DFT results

Within DFT-r2SCAN, Li5NBr2 (Immm) is found to have a maximum first-shell bond length around nitrogen of 1.945 Å.
Within DFT-r2SCAN, HfSc2N (Immm) (-2.4% biaxial strain in the (001) plane) is found to have a maximum first-shell bond length around nitrogen of 2.233 Å and a lattice strain perpendicular to the (001) planes of 1.503 %.